First-principles data

WO2(SeO3) (Cc) by r²SCAN (remark: signs depend on the cell's orientation) => Pockels coefficient r51 -6.61 pm/V, Pockels coefficient r21 4.84 pm/V, Pockels coefficient r62 4.52 pm/V, Pockels coefficient r42 -1.01 pm/V
SnSb2Se5 (P1) by r2SCAN and r2SCAN+rVV10 (remark: signs depend on the cell's orientation) => Pockels coefficient r23 9.01 pm/V, Pockels coefficient r33 7.84 pm/V, Pockels coefficient r42 5.76 pm/V, Pockels coefficient r11 -2.68 pm/V, Pockels coefficient r21 2.66 pm/V, Pockels coefficient r43 2.58 pm/V
SrTi2O5 (C2) by r²SCAN (remark: signs depend on the cell's orientation) => Pockels coefficient r41 -1.61 pm/V, Pockels coefficient r52 0.12 pm/V
Bi10Mo3O24 (C2) by r²SCAN (remark: signs depend on the cell's orientation) => Pockels coefficient r32 0.07 pm/V, Pockels coefficient r41 0.00 pm/V
Cu4HfSe4 (I-42m) by r²SCAN (remark: signs depend on the cell's orientation) => Pockels coefficient r63 1.97 pm/V, Pockels coefficient r41 1.68 pm/V
MoO3 (Pna21) by r²SCAN (remark: signs depend on the cell's orientation) => Pockels coefficient r33 32.1 pm/V, Pockels coefficient r13 2.41 pm/V, Pockels coefficient r23 -2.27 pm/V, Pockels coefficient r42 -0.25 pm/V, Pockels coefficient r51 -0.17 pm/V
Ba2Si5N8 (Pmn21) by r²SCAN (remark: signs depend on the cell's orientation) => Pockels coefficient r23 0.66 pm/V, Pockels coefficient r13 0.51 pm/V, Pockels coefficient r33 -0.46 pm/V, Pockels coefficient r42 0.28 pm/V, Pockels coefficient r51 0.22 pm/V
chalcopyrite LiGaTe2 (I-42d) by r2SCAN and r2SCAN+rVV10 (remark: signs depend on the cell's orientation) => Pockels coefficient r63 -4.69 pm/V, Pockels coefficient r41 -4.38 pm/V